Simulation summary

compound & system & method & remark & result \\
\hline
aqueous conversion of [Ge(C2H3O2)(OH)3(H2O)] (trigonal bipyramidal, singlet, ligand bound by 1 carboxyl O) to [Ge(C2H3O2)(OH)3] (tetrahedral, singlet, ligand bound by 1 carboxyl O) & balanced by liquid water; ligand, in any protonation state: acetate & LC-ωPBE-D3(BJ)/SMD//B3LYP-D4 with no outer waters & not checked against measurements & standard-state Gibbs free energy change (25 °C) -21.3 kJ mol⁻¹ \\
α-cristobalite SiO2(101) with 4.9 single silanols per nm² & O atom (in ClH2OSi; bonded to H and Si; accepting an H bond from O, donating an H bond to O) of the adsorbed product of the step O-SiHCl2* + H2O → O-SiHCl(OH)* + HCl (earlier: SiHCl3 binds at O-H and loses Cl as HCl), coverage 0.61 per nm² & HSE06 ΔSCF on r²SCAN+rVV10 geometries & not checked against measurements; the product may have lower forms & O 1s core-level shift with respect to O bound to 2 H atoms in gaseous H2O -1.45 eV \\
gaseous MoFCl5⁺ & doublet, cation of: pentachlorofluoromolybdenum & ωB97X-D3(BJ) & - & min. Hirshfeld spin on one Cl atom -0.01; highest Hirshfeld atomic spin density on any Cl atom 0.51 \\
Ta vacancy in a stack of amorphous HfO2 between TaN(001) electrodes & in the electrode's outer plane at interface 1, at a site bonded to 5 N + 1 O, 8.0×10¹³ per cm² & HSE06 & one site in one model; the oxide holds a little charge at the Fermi level; only its sign was checked against measurements & ΔΦ_B,n (> 0 when the effective work function increases) 0.15 eV \\